Simulation summary

Hf2Fe2Ir2ZnAl in P-4m2, #115
functional: DFT-r2SCAN
electric field gradient V_zz at Ir: 3.25 ×10²¹ V/m²
iridium electric field gradient (EFG) asymmetry parameter: 0.38
magnitude of the Ir quadrupole coupling constant: 64.1 MHz
max. NQR freq. (Ir): 32.8 MHz

Rb3Hg2Cl7 in I4/mmm, #139
functional: r2SCAN+rVV10
electric field gradient V_zz at Hg: -6.70 ×10²¹ V/m²
mercury electric field gradient (EFG) asymmetry parameter: 0.00
magnitude of the Hg quadrupole coupling constant: 62.7 MHz
max. NQR freq. (Hg): 31.3 MHz

AgAu2In2 in P4/mbm, #127
functional: DFT-r2SCAN
electric field gradient V_zz at Au: 8.18 ×10²¹ V/m²
gold electric field gradient (EFG) asymmetry parameter: 0.57
magnitude of the Au quadrupole coupling constant: 108 MHz
max. NQR freq. (Au): 57.0 MHz

La3Pt7B2 in R-3m, #166
functional: DFT-r2SCAN
electric field gradient V_zz at B: -0.01 ×10²¹ V/m²

ZrTiAu2Ge4 in P4mm, #99
functional: DFT-r2SCAN
electric field gradient V_zz at Au: 7.79 ×10²¹ V/m²
gold electric field gradient (EFG) asymmetry parameter: 0.26
magnitude of the Au quadrupole coupling constant: 103 MHz
max. NQR freq. (Au): 52.1 MHz

LaYGaGe in Amm2, #38
functional: DFT-r2SCAN
electric field gradient V_zz at La: -3.47 ×10²¹ V/m²
lanthanum electric field gradient (EFG) asymmetry parameter: 0.73
magnitude of the La quadrupole coupling constant: 17.3 MHz
max. NQR freq. (La): 3.49 MHz
electric field gradient V_zz at Y: 0.90 ×10²¹ V/m²
yttrium electric field gradient (EFG) asymmetry parameter: 0.03

ZrRuIr2 in P4/mmm, #123
functional: DFT-r2SCAN
electric field gradient V_zz at Ru: 0.47 ×10²¹ V/m²
ruthenium electric field gradient (EFG) asymmetry parameter: 0.00

V3TeBr4Cl3 in P1, #1
functional: r2SCAN+U+rVV10
electric field gradient V_zz at Te: 18.3 ×10²¹ V/m²
tellurium electric field gradient (EFG) asymmetry parameter: 0.54

Sr2IrGa in R3m
functional: r2SCAN+rVV10
electric field gradient V_zz at Ir: 15.0 ×10²¹ V/m²
iridium electric field gradient (EFG) asymmetry parameter: 0.00
magnitude of the Ir quadrupole coupling constant: 297 MHz
max. NQR freq. (Ir): 148 MHz

YPt2Zn5 in Immm, #71
functional: DFT-r2SCAN
electric field gradient V_zz at Pt: -14.6 ×10²¹ V/m²
platinum electric field gradient (EFG) asymmetry parameter: 0.90

NdIrGe2 in Immm, #71
functional: DFT-r2SCAN
electric field gradient V_zz at Ir: -16.1 ×10²¹ V/m²
iridium electric field gradient (EFG) asymmetry parameter: 0.85
magnitude of the Ir quadrupole coupling constant: 318 MHz
max. NQR freq. (Ir): 177 MHz

FeGaIrO6 in P-31c, #163
functional: r2SCAN+U
electric field gradient V_zz at Ir: 5.15 ×10²¹ V/m²
iridium electric field gradient (EFG) asymmetry parameter: 0.03
magnitude of the Ir quadrupole coupling constant: 102 MHz
max. NQR freq. (Ir): 50.8 MHz